RPBE gives WMoO6 [P4/n] (remark: doubtful) an effective mass of electrons of 0.25 m₀.
LDA gives an ultrathin sheet of ZrNBr (-2% biaxial strain in its plane) an electron affinity (EA) of 4.86 eV.